First-principles data

| Crystal | Space group | Method | Remark | E$_{form}$ [eV atom⁻¹] | measured |
|---|---|---|---|---|---|
| GeBi2S2Te2 | R3m | rVV10 | - | -0.27 | - |
| Pb2ZrSnO6 | Pmm2 | SevenNet-l3i5 (machine-learned potential) | - | -1.90 | - |
| LuInGa2O6 | P-3m1 | PBEsol | doubtful | -2.36 | - |
| D03 Mg$_{3}$La | - | vdW-DF-cx | - | -0.12 | formation enthalpy = -53.6 kJ/mol |